Computed values

r2SCAN on HSE06 geometries run on low quartz (SiO₂), Al–H defect pair (Al_Si–Hᵢ), charge +1, spin 1/2, about C1 symmetry, nucleus: O with 1 Si at 1.67 Å and 1 Al at 1.76 Å, with the most spin (remark: HSE06, which gave the structure, may spread the hole too far; in a test radical the isotropic part was over 25% off the all-electron value) finished: isotropic ¹⁷O hyperfine coupling a = -50.3 MHz, axial ¹⁷O hyperfine coupling b (A∥ = a + 2b) = -68.4 MHz
hybrid DFT (HSE06) run on HfSiO4 [I41/amd], N on O's site next to interstitial H, charge +1, spin 1/2, about C1 symmetry, nucleus: O with 1 Si at 1.64 Å and 2 Hf at 2.14 to 2.29 Å, 2.64 Å from the atom with the most spin (remark: this charge is never the stable one) finished: isotropic ¹⁷O hyperfine coupling a = -12.9 MHz, axial ¹⁷O hyperfine coupling b (A∥ = a + 2b) = -4.28 MHz, quadrupole coupling eQVzz/h of ¹⁷O = 3.39 MHz, field-gradient asymmetry η = 0.80, net spin on the atom (in its Voronoi cell) = 0.025 electrons, net s spin on the atom (in its PAW sphere) = 0.002 electrons
DD-PBE0 on HSE06 geometries run on monoclinic ZrO2 [P21/c], Mg on Zr's site, charge -1, spin 1/2, about C1 symmetry, nucleus: O with 3 Zr at 2.03 to 2.18 Å, 2.87 Å from the atom with the most spin (remark: this charge is never the stable one) finished: isotropic ¹⁷O hyperfine coupling a = -4.99 MHz, axial ¹⁷O hyperfine coupling b (A∥ = a + 2b) = -5.90 MHz, quadrupole coupling eQVzz/h of ¹⁷O = -0.99 MHz, net spin on the atom (in its Voronoi cell) = 0.033 electrons
DD-PBE0 on HSE06 geometries run on polar orthorhombic HfO₂ [#29], interstitial H atom (Hᵢ), charge 0, spin 1/2, about C1 symmetry, nucleus: O with 4 Hf at 2.11 to 2.25 Å, 2.58 Å from the atom with the most spin (remark: this charge is never the stable one; the electron may be partly the host's own) finished: isotropic ¹⁷O hyperfine coupling a = -10.9 MHz, axial ¹⁷O hyperfine coupling b (A∥ = a + 2b) = -3.58 MHz, quadrupole coupling eQVzz/h of ¹⁷O = -1.33 MHz, net spin on the atom (in its Voronoi cell) = 0.034 electrons
r2SCAN on HSE06 geometries run on bixbyite In2O3 [Ia-3], Ca on In's site, charge 0, spin 1/2, on the In site with 6 O at a mean 2.18 Å, about C1 symmetry, nucleus: O with 4 In at 2.13 to 2.29 Å, 2.73 Å from the atom with the most spin (remark: a lower, rearranged state exists; in a test radical the isotropic part was over 25% off the all-electron value) finished: isotropic ¹⁷O hyperfine coupling a = -17.6 MHz, axial ¹⁷O hyperfine coupling b (A∥ = a + 2b) = -21.1 MHz
PBEsol on HSE06 geometries run on alpha-Al₂O₃, C–vacancy defect pair (CAl–VO), charge 0, spin 1/2, about C1 symmetry, nucleus: O with 1 C at 1.47 Å and 3 Al at 1.94 to 2.13 Å, 1.47 Å from the atom with the most spin (remark: this charge is never the stable one) finished: isotropic ¹⁷O hyperfine coupling a = -4.76 MHz, axial ¹⁷O hyperfine coupling b (A∥ = a + 2b) = -8.38 MHz, quadrupole coupling eQVzz/h of ¹⁷O = -8.28 MHz, net spin on the atom (in its Voronoi cell) = 0.047 electrons
PBEsol on HSE06 geometries run on beta-Ga2O3 [C2/m], interstitial N, charge +1, spin 1, about Cs symmetry, nucleus: O with 1 N at 1.22 Å and 1 Ga at 2.01 Å, 1.22 Å from the atom with the most spin finished: isotropic ¹⁷O hyperfine coupling a = -16.7 MHz, axial ¹⁷O hyperfine coupling b (A∥ = a + 2b) = 27.3 MHz, quadrupole coupling eQVzz/h of ¹⁷O = -6.02 MHz, net spin on the atom (in its Voronoi cell) = 0.608 electrons
PBEsol on HSE06 geometries run on InGaZnO4 [P2/m], interstitial F next to interstitial H, Ga and Zn ordered in rows, charge +1, spin 1/2, about C1 symmetry, nucleus: O with 1 Ga at 1.91 Å and 2 Zn at 2.01 to 2.02 Å, with the most spin (remark: a lower, rearranged state exists) finished: isotropic ¹⁷O hyperfine coupling a = -31.9 MHz, axial ¹⁷O hyperfine coupling b (A∥ = a + 2b) = -73.5 MHz, quadrupole coupling eQVzz/h of ¹⁷O = -5.58 MHz, net spin on the atom (in its Voronoi cell) = 0.466 electrons